Calculations on La8AgAuAl2 [I4/mmm] with PET-OMat-S (machine-learned potential) (remark: doubtful: the cell and its end members may not have kept one structure) yield a mixing enthalpy with respect to P4/mmm La₄AgAl and P4/mmm La₄AuAl of -0.426 meV per atom.